Simulation summary

adsorbate-free (111) surface of CoSi₂ with Si/Co/Si as its top three atomic layers, surface Co atom (bonded to 7 Si, and to Hf of the adsorbate; 0.6 Å below the adsorbate-free surface's top heavy atom; one of 3 alike) beside intact adsorbed Hf(NMe2)4, coverage 0.91 per nm² / r2SCAN+rVV10 / shortest Co–Si bond length: 2.26 Å / maximum Co–Si bond length: 2.34 Å / surface–adsorbate Co–Hf bond length: 3.20 Å